Computed values

[LAK + Landauer transport] bcc Mo Σ5 (310)[001] symmetrical tilt grain boundary containing P, interstitial dopant, areal concentration 3.19×10¹⁸ m⁻² (remark: the same calculation in r2SCAN missed its lab check on pure metals' clean boundaries; the solute changed the boundary's structure; may not be converged): additional specific resistance due to the solute = 0.165 fΩ m², AR = 0.868 fΩ m², average electron reflection coefficient = 50.7 %, Landauer G/A = 0.5838 ×10¹⁵ S/m²